Q: What does DFT (PBEsol) give for a complex of a B monovacancy and substitutional O on the N site in hexagonal BN (C_2v configuration in charge state 0, lattice parameters fixed to experiment)?
A: The interatomic distance d_O–B from the defect O, averaged over 2 adjacent B atoms is 1.391 angstrom.